Q: What does r2SCAN with semicore states give for an In atom (bonded to 5 O at 2.11 to 2.24 Å) in a-InGaZnO4 at a low density of 4.75 g/cm³ (defect-free, quenched sample 8) (remark: such values missed their lab check, which had only other elements; a learned potential made the glass)?
A: The ¹¹⁵In quadrupolar coupling constant C_Q is 234 MHz.

Task: estimate the r²SCAN result for an In atom (bonded to 6 O; to 5 O without the defect; 2.92 Å from the defect) at interstitial H (charge -1; as a hydroxyl; nearest metals Ga at 2.4 Å, Ga at 2.5 Å, In at 2.6 Å, Ga at 2.7 Å and In at 2.9 Å) in amorphous In-Ga-Zn-O (In:Ga:Zn = 1:4:1) (remark: such values missed their lab check, which had only other elements; a learned potential made the glass; metals trap two of the electrons, and in HSE06 such forms are almost never as stable as charge +1; includes a lasting rearrangement of the glass).
Answer: ¹¹⁵In quadrupolar coupling constant C_Q 190 MHz and electric field gradient asymmetry parameter 0.79

Q: What does r²SCAN give for an In atom (bonded to 6 O and 1 H; to 6 O without the defect; 2.38 Å from the defect) at interstitial H (charge -1; as H on metal; nearest metals In at 1.7 Å, In at 2.4 Å, In at 3.1 Å, Zn at 3.3 Å and Zn at 3.6 Å) in amorphous In-Ga-Zn oxide (In:Ga:Zn = 4:2:3) (remark: such values missed their lab check, which had only other elements; a learned potential made the glass; usually not the lowest form at this charge)?
A: The ¹¹⁵In quadrupolar coupling constant C_Q is -321 MHz and the electric field gradient asymmetry parameter is 0.74.

Q: What does HSE06 on r2SCAN geometries give for an In atom (bonded to 5 O; 3.65 Å from the defect) at interstitial H (charge -1; as a hydroxyl; nearest metals Zn at 2.3 Å, Zn at 2.5 Å, In at 2.6 Å, In at 2.6 Å and In at 2.9 Å) in amorphous In-Ga-Zn-O (In:Ga:Zn = 3:1:2) (remark: such values missed their lab check, which had only other elements; a learned potential made the glass; it may ionize in a larger cell; metals trap two of the electrons, and in HSE06 such forms are almost never as stable as charge +1)?
A: The ¹¹⁵In quadrupolar coupling constant C_Q is 169 MHz.

Task: estimate the HSE06 on r2SCAN geometries result for an In atom (bonded to 6 O; 3.35 Å from the defect) at interstitial H (charge -1; as H on metal; nearest metals In at 1.8 Å, Ga at 2.1 Å, In at 2.3 Å, Ga at 3.3 Å and In at 3.4 Å) in In-Ga-O in the amorphous phase (In:Ga at. ratio 1:1) (remark: such values missed their lab check, which had only other elements; a learned potential made the glass; usually not the lowest form at this charge).
Answer: ¹¹⁵In quadrupolar coupling constant C_Q -287 MHz

Q: What does LAK on r2SCAN geometries give for an In atom (neighbours O at 2.12, 2.16, 2.16 and 2.22 Å; H at 1.79 Å; nearest metal In at 3.23 Å; 1.79 Å from the defect) at an O vacancy holding one H (charge -1; as H on metal; the missing O was bonded to 2 In, 1 Ga and 1 Zn; nearest metals Ga at 2.1 Å, In at 2.1 Å, Zn at 2.4 Å, In at 2.5 Å and In at 3.6 Å) in amorphous In-Ga-Zn-O (In:Ga:Zn = 3:2:1) (remark: such values missed their lab check, which had only other elements; a learned potential made the glass; metals trap two of the electrons, and in HSE06 such forms are almost never as stable as charge +1; includes a lasting rearrangement of the glass)?
A: The ¹¹⁵In quadrupolar coupling constant C_Q is 367 MHz and the electric field gradient asymmetry parameter is 0.53.

Q: What does LAK on r2SCAN geometries give for an In atom (bonded to 5 O; 3.93 Å from the defect) at an O vacancy holding two H (charge 0; as two H on metals; the missing O was bonded to 3 In; nearest metals In at 2.0 Å, In at 2.4 Å, In at 2.5 Å, In at 2.6 Å and In at 3.1 Å) in amorphous In-Ga-Zn-O (In:Ga:Zn = 5:1:6) (remark: such values missed their lab check, which had only other elements; a learned potential made the glass; includes a lasting rearrangement of the glass)?
A: The ¹¹⁵In quadrupolar coupling constant C_Q is -82 MHz.

Q: What does r²SCAN give for an In atom (bonded to 6 O; to 5 O without the defect; 2.55 Å from the defect) at interstitial H (charge -1; as a hydroxyl; nearest metals Zn at 2.3 Å, Zn at 2.4 Å, In at 2.5 Å, Zn at 2.8 Å and Zn at 3.1 Å) in amorphous In-Ga-Zn-O (In:Ga:Zn = 1:1:2) (remark: such values missed their lab check, which had only other elements; a learned potential made the glass; metals trap two of the electrons, and in HSE06 such forms are almost never as stable as charge +1)?
A: The ¹¹⁵In quadrupolar coupling constant C_Q is -128 MHz and the electric field gradient asymmetry parameter is 0.73.

Task: estimate the HSE06 on r2SCAN geometries result for an In atom (bonded to 5 O; 3.64 Å from the defect) at interstitial H (charge -1; as H on metal; nearest metals In at 1.8 Å, In at 1.9 Å, In at 3.2 Å, In at 3.3 Å and In at 3.4 Å) in amorphous In2O3 (remark: such values missed their lab check, which had only other elements; a learned potential made the glass; usually not the lowest form at this charge; includes a lasting rearrangement of the glass).
Answer: ¹¹⁵In quadrupolar coupling constant C_Q -99 MHz

Task: estimate the LAK on r2SCAN geometries result for an In atom (with a share of the trapped electrons; neighbours O at 2.10, 2.13, 2.17 and 2.28 Å; nearest metal In at 2.83 Å; 4.34 Å from the defect) at interstitial H (charge -1; as a hydroxyl; nearest metals In at 2.4 Å, In at 2.7 Å, In at 2.7 Å, In at 2.7 Å and In at 2.8 Å) in In-Zn-O in the amorphous phase (In:Zn at. ratio 5:1) (remark: such values missed their lab check, which had only other elements; a learned potential made the glass; it may ionize in a larger cell; metals trap two of the electrons, and in HSE06 such forms are almost never as stable as charge +1).
Answer: ¹¹⁵In quadrupolar coupling constant C_Q 277 MHz and electric field gradient asymmetry parameter 0.62

Q: What does LAK on r2SCAN geometries give for an In atom (with a share of the trapped electrons; neighbours O at 2.07, 2.19, 2.24 and 2.34 Å; nearest metal In at 2.98 Å; 3.42 Å from the defect) at an O vacancy holding one H (charge -1; as H on metal; the missing O was bonded to 2 In and 1 Zn; nearest metals Zn at 1.8 Å, In at 2.1 Å, In at 2.3 Å, In at 3.3 Å and In at 3.4 Å) in amorphous In-Ga-Zn oxide (In:Ga:Zn = 2:1:3) (remark: such values missed their lab check, which had only other elements; a learned potential made the glass; metals trap two of the electrons, and in HSE06 such forms are almost never as stable as charge +1; includes a lasting rearrangement of the glass; the sign means little, as η is near 1)?
A: The ¹¹⁵In quadrupolar coupling constant C_Q is -223 MHz and the electric field gradient asymmetry parameter is 0.91.

Q: What does r²SCAN give for an In atom (bonded to 6 O at 2.15 to 2.34 Å) in In-Zn-O in the amorphous phase (In:Zn at. ratio 2:1) (defect-free, quenched sample 2) (remark: such values missed their lab check, which had only other elements; a learned potential made the glass)?
A: The ¹¹⁵In quadrupolar coupling constant C_Q is -137 MHz and the electric field gradient asymmetry parameter is 0.73.

Task: estimate the HSE06 on r2SCAN geometries result for an In atom (bonded to 6 O at 2.10 to 2.26 Å) (the higher in coupling of 2 such) in amorphous In-Ga-Zn-O (In:Ga:Zn = 10:1:1) (defect-free, quenched sample 1) (remark: such values missed their lab check, which had only other elements; a learned potential made the glass).
Answer: ¹¹⁵In quadrupolar coupling constant C_Q 205 MHz

Q: What does r²SCAN give for an In atom (bonded to 5 O; 3.33 Å from the defect) at an O vacancy holding one H (charge +1; as H on metal; the missing O was bonded to 2 Ga and 1 Zn; nearest metals Ga at 1.8 Å, Zn at 2.1 Å, Ga at 2.3 Å, Zn at 2.9 Å and In at 3.2 Å) in amorphous In-Ga-Zn-O (In:Ga:Zn = 2:1:2) (remark: such values missed their lab check, which had only other elements; a learned potential made the glass)?
A: The ¹¹⁵In quadrupolar coupling constant C_Q is -169 MHz and the electric field gradient asymmetry parameter is 0.78.

Q: What does HSE06 on r2SCAN geometries give for an In atom (bonded to 5 O at 2.07 to 2.26 Å) in amorphous In-Ga-Zn oxide (In:Ga:Zn = 4:1:1) (defect-free, quenched sample 4) (remark: such values missed their lab check, which had only other elements; a learned potential made the glass)?
A: The ¹¹⁵In quadrupolar coupling constant C_Q is -204 MHz.

Task: estimate the r²SCAN result for an In atom (bonded to 5 O at 2.07 to 2.32 Å) in amorphous In-Ga-Zn-O (In:Ga:Zn = 3:1:1) (defect-free, quenched sample 2) (remark: such values missed their lab check, which had only other elements; a learned potential made the glass).
Answer: ¹¹⁵In quadrupolar coupling constant C_Q 199 MHz and electric field gradient asymmetry parameter 0.78

Task: estimate the LAK on r2SCAN geometries result for an In atom (bonded to 5 O; 3.79 Å from the defect) at interstitial H (charge -1; as a hydroxyl; nearest metals Ga at 2.5 Å, In at 2.6 Å, In at 2.9 Å, Ga at 3.0 Å and In at 3.1 Å) in In-Ga-O in the amorphous phase (In:Ga at. ratio 3:1) (remark: such values missed their lab check, which had only other elements; a learned potential made the glass; metals trap two of the electrons, and in HSE06 such forms are almost never as stable as charge +1).
Answer: ¹¹⁵In quadrupolar coupling constant C_Q 134 MHz

Task: estimate the r²SCAN result for an In atom (bonded to 6 O at 2.10 to 2.27 Å) in amorphous In-Ga-Zn oxide (In:Ga:Zn = 2:2:1) (defect-free, quenched sample 8) (remark: such values missed their lab check, which had only other elements; a learned potential made the glass).
Answer: ¹¹⁵In quadrupolar coupling constant C_Q 186 MHz and electric field gradient asymmetry parameter 0.52

Task: estimate the LAK on r2SCAN geometries result for an In atom (bonded to 5 O at 2.06 to 2.37 Å) in amorphous In-Ga-Zn-O (In:Ga:Zn = 1:2:1) (defect-free, quenched sample 2) (remark: such values missed their lab check, which had only other elements; a learned potential made the glass).
Answer: ¹¹⁵In quadrupolar coupling constant C_Q -243 MHz

Task: estimate the HSE06 on r2SCAN geometries result for an In atom (bonded to 6 O; 2.64 Å from the defect) at interstitial H (charge +1; as a hydroxyl; nearest metals Ga at 2.6 Å, In at 2.6 Å, Ga at 2.7 Å, In at 2.8 Å and In at 3.0 Å) in amorphous In-Ga-Zn-O (In:Ga:Zn = 2:3:1) (remark: such values missed their lab check, which had only other elements; a learned potential made the glass).
Answer: ¹¹⁵In quadrupolar coupling constant C_Q 201 MHz

Q: What does HSE06 on r2SCAN geometries give for an In atom (bonded to 4 O; to 6 O without the defect; 2.49 Å from the defect) at an O vacancy holding one H (charge +1; as H on metal; the missing O was bonded to 4 In; nearest metals In at 1.9 Å, In at 2.2 Å, In at 2.5 Å, Zn at 2.9 Å and In at 2.9 Å) in In-Zn-O in the amorphous phase (In:Zn at. ratio 1:2) (remark: such values missed their lab check, which had only other elements; a learned potential made the glass)?
A: The ¹¹⁵In quadrupolar coupling constant C_Q is -261 MHz.